First-principles data

Formula & Space group & Functional & Electronic DOS in a window of about ±0.4 eV centered on the Fermi energy [states/eV per atom] \\
\hline
Zr$_{2}$TaMoC$_{4}$ & P1 & HSE06 & 0.284 \\